Simulation summary

IrO2 [P42/mnm, no. 136], interstitial vanadium by RPBE on r²SCAN geometries (remark: not checked against measurements) => solution energy of V relative to bulk V -0.03 eV
amorphous HfO2 with 6.7 OH per nm², B atom (bonded to 3 H, and to O of the surface) of intact adsorbed BH3, coverage 0.84 per nm² by PBEsol ΔSCF on r²SCAN+rVV10 geometries (remark: not checked against measurements; one small patch, and a learned potential made the glass) => XPS chemical shift of B 1s vs. B bonded to 3 H in BH3(g) -4.04 eV
AlClI3* → AlClI2* + I* step on the (001) face of Al/Cu-terminated η2-CuAl, indexed with b < c < a by harmonic transition-state theory on rev-vdW-DF2 (remark: this method missed its lab check on barriers) => log10 of the rate constant of the forward reaction in s⁻¹ at 200 °C 12.0, log10 of the rate constant of the forward reaction in s⁻¹ at 300 °C 12.0, log10 of the rate constant of the forward reaction in s⁻¹ at 400 °C 12.1, common logarithm of the rate constant of the back reaction in s⁻¹ per site, at 300 °C and unit coverages 10.3
(O2)_i in a-GaZnO (Ga:Zn = 5:1), next to a void, where at charge 0 it settles as molecular O2 in the triplet state, both O atoms lacking bonds to metal cations by DD-PBE0 (remark: a learned potential made the glass; not checked against measurements, and a related check on crystals missed; one site in one model) => effective correlation energy U_eff 0.38 eV
reaction of GaH2(C2H5) with H2 to form GaH3 and C2H6 in the gas phase by PW6B95-D3(BJ)//ωB97X-D3(BJ) (remark: the same calculation in ωB97M-V missed its lab check on activation energies) => ΔH‡ (298 K, singlet path, vs. separated reactants) 123.2 kJ mol⁻¹
amorphous indium gallium oxide with an atomic In:Ga ratio of 3:1, O atom (bonded to 4 In; 3.90 Å from the defect) at an O vacancy holding two H (charge +2; as one H on metal and a hydroxyl; the missing O was bonded to 3 In and 1 Ga; nearest metals In at 2.1 Å, Ga at 2.2 Å, In at 2.2 Å, In at 2.5 Å and In at 3.4 Å) by HSE06 on r²SCAN geometries (remark: such values missed their lab check; a learned potential made the glass) => ¹⁷O C_Q -1.50 MHz
MgZnO2 [Pmc21], Ba on Zn's site, an ordered alloy, with the pure elements as reservoirs by r²SCAN with HSE06 band edges (remark: not converged with the cell's size; not checked against measurements) => ΔH_f (E_F = E_VBM + E_g/2) -0.51 eV, lowest-formation-energy charge state at midgap 0.00 e
pristine (111) facet of Al, ordered monolayer of the carboxylic acid C3H6O2 (R-COOH → RCOO* + ½ H2, R = ethyl), 3.63 molecules/nm², 1 per cell by rev-vdW-DF2 => ⟨N_bonds⟩ (molecule–surface) 2 per molecule, average O–Al bond length (molecule–surface) 1.92 Å
(100) silicon with a 2×1 dimer reconstruction and every dimer atom singly F-terminated, etch step (*Si)2(*SiF)SiF → the surface without it + SiF2(g) (SiF2 leaving, with its neighbour's F; biaxially strained by +2%), cell area 1.23 nm² by RPBE//r²SCAN+rVV10 (remark: r2SCAN+rVV10 missed its lab check on desorption; for the first to leave a perfect terrace) => reaction energy E_rxn with the separated products as the final state 4.20 eV, desorption energy of the gas-phase product -0.11 eV
Ir(111) covered by a quarter monolayer of fcc-hollow O in a (2×2) structure, band of the antisymmetric C-H stretch of CH2 bonded to C and Ir (one mode per cell) at the reacting site after the step Ru(EtCp)2 → C14H17Ru* + H* (Ru(EtCp)2 dissociates at a C-H bond of an ethyl's CH3), 1.0 nm² surface cell by r²SCAN+rVV10 (remark: the product may have lower forms) => bond length averaged over the stretching bonds 1.095 Å, k_∥ (Cartesian, interatomic, along the bond) 29.4 eV/Å²
2H-AlN, Zr_Al-Zr_Al associate, charge +1, spin 1/2, about Cs symmetry, nucleus: N with 3 Al at 1.87 to 1.89 Å and 1 Zr at 2.09 Å, 2.09 Å from the atom with the most spin, mean of 2 alike by HSE06 => isotropic ¹⁴N hfcc 7.64 MHz, ¹⁴N anisotropic hyperfine constant b (A∥ = a + 2b) 1.71 MHz, ¹⁴N NQCC -0.97 MHz, asymmetry of the EFG tensor 0.13, net spin within the atom's Voronoi cell 0.034 electrons, net s-electron spin within the atom's projector augmented-wave sphere 0.003 electrons
the reaction TiCpCl3(g) + 7/6 Si3H8(g) → TiSi2(s) + 3/2 SiCl2(g) + 5/2 C2H2(g) + 14/3 H2(g) by RPBE//rev-vdW-DF2 (remark: this method missed its lab check, putting depositions too far uphill) => ΔE_elec of reaction 7.32 eV, reaction free energy at 200 °C with each gas at 1 bar 2.82 eV, reaction free energy at 300 °C with each gas at 1 bar 2.00 eV, reaction free energy at 400 °C with each gas at 1 bar 1.16 eV
an O vacancy in amorphous In-Ga-Zn oxide (In:Ga:Zn = 1:2:1), 171-atom sample no. 3 by HSE06 + transition-state theory with r²SCAN prefactors (remark: a learned potential made the glass; not checked against measurements; corrected for the glass's own relaxation) => log10 D_eff [cm²/s] (T = 100 °C, E_F = CBM, trapping at q = 0) -22.3
ordered Hf0.5Zr0.5O2 [Pc, no. 7], Ag_Hf, polar orthorhombic phase, Hf and Zr in alternate (001) planes, charge -2, spin 1/2, about C1 symmetry, nucleus: Zr with 7 O at 2.05 to 2.24 Å, 3.44 Å from the atom with the most spin by HSE06 (remark: not checked against measurements) => C_Q(⁹¹Zr) -19.1 MHz, asymmetry of the EFG tensor 0.29
near-interface C_Si centre for SiO2 on the polar faces of 4H-SiC, interface model 3, in 4H-SiC, 3.2 Å from interface 1 on the Si face (0001) facing SiO2, bonded to 4 C by HSE06 (remark: one site in one model) => total spin moment in charge state 0 0.00 μ_B, shortest bond length of the C atom, to C, charge state 0 1.645 Å, IAO-based partial atomic charge on C at total charge 0 0.10 e
Ta2O5 (amorphous), reaction Ta-O + CH3OH → Ta-OCH3 + H-O of one molecule with one Ta-O bond, at a typical 2.03 Å bond making Ta–O–Ta angles of 130° and 135°, target Ta bonded to 6 O, leaving O to 3 Ta by r²SCAN+rVV10 (remark: a learned potential made the glass; other bonds change too; the attacked bond doesn't fully break) => ΔE_ZPE at the TS (vs. free gas + empty glass) 0.06 eV, ZPVE contribution to the reaction energy ΔE_r (w.r.t. the gas-phase reactant and guest-free glass) 0.13 eV